We ran HSE06 ΔSCF on r2SCAN+rVV10 geometries on a surface Hf atom (bonded to 5 O and 2 Cl; 2.3 Å below the surface's top heavy atom; one of 3 alike) of chlorinated monoclinic HfO2(-111), with 2.3 terminal Cl and 6.9 bridging Cl per nm² (remark: its lab check passed, but had no case like this; its calibration, in a metal, may not carry over; less sure for a transition metal in a compound) and found that its EB(Hf 4f7/2) (E_vac = 0, calibrated to one experimental line) is 22.76 eV.